{"formula": "R-phase FeBiO3", "case": "Hf_Bi, 1 of 6 replaced", "xc": "rMS-RPBEl", "remark": "doubtful: it includes the strain energy of another functional's geometry", "substitution energy [eV]": -5.52}
{"formula": "tetragonal Al3Ni2Pt", "sg": "P4/mmm", "case": "Ga_Al (14-fold site), 1 of 12 replaced", "xc": "r²SCAN", "substitution energy [eV]": 0.64}
{"formula": "Ni2SiO4", "sg": "Fd-3m", "case": "Ag substituting for Si, 1 in 4", "xc": "r²SCAN", "substitution energy [eV]": 9.20}
{"formula": "trigonal HgCdTe2", "sg": "P3m1", "case": "Sb_Hg, 1 of 9 replaced", "xc": "optB86b-vdW", "remark": "doubtful: it includes the strain energy of another functional's geometry", "substitution energy [eV]": 1.30}
{"formula": "trigonal Nb2Ta3TiC3", "sg": "P3m1", "case": "Mo_Ta (site 1 of 3), 1 of 12 replaced", "xc": "HSE", "substitution energy [eV]": 0.79}
{"formula": "Ca3Au4Sn", "sg": "R-3m", "case": "Pt substituting for Au (14-fold site), 1 in 16", "xc": "DFT-LDA", "remark": "doubtful: it includes the strain energy of another functional's geometry", "substitution energy [eV]": -0.04}
{"formula": "orthorhombic Fe5B2Si", "sg": "Fmmm", "case": "Al_Si, 1 of 4 replaced", "xc": "MACE-MPA-0 (machine-learned potential)", "substitution energy [eV]": 0.82}
{"formula": "tetragonal Rh5Ge7", "sg": "I4mm", "case": "Pb_Ge (site 1 of 3), 1 of 21 replaced", "xc": "SOGGA", "remark": "doubtful: it includes the strain energy of another functional's geometry", "substitution energy [eV]": 1.10}
{"formula": "ilmenite-type ZnSiO3", "case": "Se_Zn, 1 of 8 replaced", "xc": "BLYP", "remark": "doubtful: it includes the strain energy of another functional's geometry", "substitution energy [eV]": 5.52}
{"formula": "hexagonal IrCaO3", "sg": "P6322", "case": "Pt_Ir, 1 of 6 replaced", "xc": "r²SCAN+rVV10", "substitution energy [eV]": 0.57}
{"formula": "wurtzite-stannite SnCdCu2S4", "case": "P_S (site 1 of 3), 1 of 16 replaced", "xc": "r²SCAN+D3(BJ)", "substitution energy [eV]": 1.41}
{"formula": "rhombohedral K2RbSbBr6", "sg": "R3", "case": "S_Br (site 2 of 2), 1 of 18 replaced", "xc": "DFT-LDA", "remark": "doubtful: it includes the strain energy of another functional's geometry", "substitution energy [eV]": 2.56}